First-principles data

AlN, V<sub>N</sub>, charge 0, spin 1/2, about Cs symmetry, nucleus: Al with 4 N at 1.88 to 1.89 Å, 3.05 Å from the atom with the most spin
functional: HSE06
²⁷Al quadrupolar coupling constant: 1.61 MHz
EFG asymmetry (V<sub>xx</sub> − V<sub>yy</sub>)/V<sub>zz</sub>: 0.51
N↑ − N↓ in the atom's Voronoi cell: 0.009 electrons
site-projected net spin of s character (PAW sphere): 0.002 electrons
p-orbital spin population in the atom's PAW sphere: 0.003 electrons
N<sub>d</sub>↑ − N<sub>d</sub>↓ in the atom's PAW sphere: 0.001 electrons

α-Al<sub>2</sub>O<sub>3</sub>, C<sub>Al</sub>–V<sub>Al</sub>, charge -1, spin 1/2, about C1 symmetry, nucleus: Al with 6 O at 1.83 to 1.98 Å, 1.93 Å from the atom with the most spin
functional: r2SCAN on HSE06 geometries
²⁷Al quadrupolar coupling constant: 7.27 MHz
N↑ − N↓ in the atom's Voronoi cell: -0.005 electrons